Calculated properties

Q: What does strained cells' levels (r²SCAN, without spin-orbit coupling) give for KGaSbH (space group Pmn2₁, orthorhombic) (temperature: 300, bands: hse06, carriers: electrons, doping: 19)?
A: The electrons' deformation potential is 4.7 eV.

Task: estimate the r²SCAN result for Li₂SnTeO₆ (space group R3, rhombohedral) (temperature: 300, carriers: electrons, doping: 19).
Answer: electrons' deformation potential 6.6 eV, electronic permittivity, as AMSET was given it 3.9, static permittivity, as AMSET was given it 13.0, polar phonon's effective energy 65 meV and longitudinal modulus, as AMSET was given it 277 GPa

Task: estimate the strained cells' levels (r²SCAN, without spin-orbit coupling) result for LuAgCd₃Se₅ (space group P3m1, trigonal) (temperature: 300, bands: hse06, carriers: electrons, doping: 19).
Answer: electrons' deformation potential 4.2 eV

Q: What does strained cells' levels (r²SCAN, without spin-orbit coupling) give for KSnGeH (space group P3m1) (temperature: 300, bands: hse06, carriers: electrons, doping: 19)?
A: The electrons' deformation potential is 5.3 eV.